Calculated properties

Within r²SCAN+rVV10 with HSE06 band edges, CaS(100) [Fm-3m] on a Sr2Ta2O7(010) [Cmcm] substrate is found to have a VBM of CaS relative to Sr2Ta2O7 of 1.87 eV and a CBM of CaS relative to Sr2Ta2O7 of 0.911 eV.